Simulation summary

rev-vdW-DF2 predicts that CH2N(CH2)CH2 adsorbed on Pt(111) has a net atoms-in-molecules (AIM) charge of the adsorbate of 0.22 e, a work function change upon adsorption at one adsorbate per 1.29 nm² of -0.90 eV and a largest harmonic frequency of the adsorbed species of 3066 1/cm.

PW6B95-D3(BJ)//ωB97X-D3(BJ) gives the exchange reaction In(CH3)3(g) + SnCl4(g) → In(CH3)2Cl(g) + Sn(CH3)Cl3(g) (remark: not checked against measurements) a ΔH of reaction at 298 K of -96.7 kJ mol⁻¹.

binary-encounter-Bethe (BEB) theory on G0W0 levels//ωB97X-D3(BJ) predicts that gaseous disilazane (remark: not checked against measurements) has a total electron-impact ionization cross section Q_ion(100 eV) of 10.5 Å², a total electron-impact ionization cross section Q_ion(200 eV) of 7.96 Å², a total electron-impact ionization cross section Q_ion(500 eV) of 4.50 Å² and a total electron-impact ionization cross section Q_ion(1000 eV) of 2.68 Å².

PBEsol ΔSCF on r2SCAN+rVV10 geometries predicts that a surface F atom (bonded to Si of the adsorbate; 0.2 Å below the adsorbate-free surface's top heavy atom) beside reacted SiH3(NMe2) (split into C2H8FNSi (with F from the slab, with no bond to the surface) and H (on Si)) on F–Si(100)(2×1) with one Si–F bond per dimer atom (areal coverage of 0.85 per square nanometer) (remark: its lab check passed, but had no case like this; other products may be lower) has a F 1s BE (vs. E_vac of the adsorbate-free surface, one-point calibration to experiment) of 691.46 eV.